{"formula": "B2 MnRh", "xc": "r2SCAN meta-GGA", "remark": "the magnetic order is undecided", "magnetic moment per atom [μB/atom]": 2.08}